formula & system & method & remark & ΔG of the product complex vs. separated reactants (25 °C) [kJ/mol] \\
\hline
aqueous cleavage of the Si-O bond of Si-OH at a corner of the cage Si4O6, whose other corners bear H (a cluster model of SiO2) by H3PO4 & extra explicit waters: 3, etchant: 1 M, mechanism: associative & r2SCAN-D4/SMD//B3LYP-D4 & this method missed its lab check & 33.2 \\
aqueous HfF$_3$-OHf(OH)$_3$ + HF$_2$⁻ reaction (Hf–O cleavage, HfO$_2$ cluster model) & 3 extra explicit H2O, [etchant] = 1 M, incoming ligand coordinates to the metal first & ωB97M-V/SMD//B3LYP-D4 & this method missed its lab check; includes the metal's uptake of water; the metal may hold too few waters; forms with a further bridge, which can be much lower, were left out & -194.9 \\
B–N bond cleavage in B(NH$_2$)(OH)–NHB(NH$_2$)$_2$ (cluster model of BN) by aqueous H$_3$PO$_4$ & extra explicit waters: 3, etchant: 1 M, mechanism: associative & r2SCAN-D4/SMD//B3LYP-D4 & this method missed its lab check & -65.0 \\
HF-mediated Si–O bond hydrolysis in Si(OSiH$_3$)$_2$(OH)–OSiH$_3$ (SiO$_2$ cluster model) in water & extra explicit waters: 3, etchant: 1 M, mechanism: associative & ωB97M-V/C-PCM//B3LYP-D4 & this method missed its lab check & 40.8 \\